Neutral germanium on the silicon site (GeSi) in Pt₄GeSi (C2/m) (24-site supercell, all Δμ = 0 relative to the elemental phases) was studied in vdW-DF-C09 (remark: doubtful: it includes the strain energy of another functional's geometry), where its defect formation enthalpy ΔHf equals 1.3 eV.